Computed values

We ran RPBE on rescaled r²SCAN geometries on one N atom captured by the Si monovacancy in Pd2Si (P-62m, hexagonal) (the lowest of the inequivalent Si sites) (remark: not checked against measurements; the whole cell distorts, so it may depend much on the cell's size) and found that its log₁₀ cv for 50% N trapping at 100 °C (cv in vacancies per host atom) is -6.5, its log₁₀ cv for 50% N trapping at 400 °C (cv in vacancies per host atom) is -3.8 and its log₁₀ cv for 50% N trapping at 800 °C (cv in vacancies per host atom) is -2.6.

We ran PBEsol on rescaled r²SCAN geometries on N trapped at a vacancy in W (Im-3m) (remark: not checked against measurements) and found that its log₁₀ cv for 50% N trapping at 100 °C (cv in vacancies per host atom) is -34.9, its log₁₀ cv for 50% N trapping at 400 °C (cv in vacancies per host atom) is -19.4 and its log₁₀ cv for 50% N trapping at 800 °C (cv in vacancies per host atom) is -12.3.

When one N atom captured by the Rh monovacancy in RhSi (Pnma, orthorhombic) is calculated with PBEsol on rescaled r²SCAN geometries (remark: not checked against measurements), the log₁₀ cv for 50% N trapping at 100 °C (cv in vacancies per host atom) is -28.5, the log₁₀ cv for 50% N trapping at 400 °C (cv in vacancies per host atom) is -15.9 and the log₁₀ cv for 50% N trapping at 800 °C (cv in vacancies per host atom) is -10.1.

We ran r2SCAN on one N atom captured by the Ni monovacancy in Ni3Si (Pm-3m, cubic) (remark: not checked against measurements) and found that its log₁₀ cv for 50% N trapping at 100 °C (cv in vacancies per host atom) is -13.0, its log₁₀ cv for 50% N trapping at 400 °C (cv in vacancies per host atom) is -7.6 and its log₁₀ cv for 50% N trapping at 800 °C (cv in vacancies per host atom) is -5.2.

When N trapped at a vacancy in Nb (Im-3m) is calculated with r2SCAN (remark: not checked against measurements), the log₁₀ cv for 50% N trapping at 100 °C (cv in vacancies per host atom) is -4.8, the log₁₀ cv for 50% N trapping at 400 °C (cv in vacancies per host atom) is -3.1 and the log₁₀ cv for 50% N trapping at 800 °C (cv in vacancies per host atom) is -2.3.